## H2 adsorbed on the (211) surface of rhodium precovered with 2.2 hfac per nm², 1.78 nm² cell, hfac: hexafluoroacetylacetonate
r2SCAN+rVV10//rev-vdW-DF2 results
remark: the same calculation in rev-vdW-DF2 missed its lab check on clean surfaces; it may split as it lands; the search may have missed a lower arrangement of the layer; the slab's lower magnetic state isn't used; the clean surface's cell may differ in width
shift in adsorption energy vs. the clean surface (positive if weaker): 0.26 eV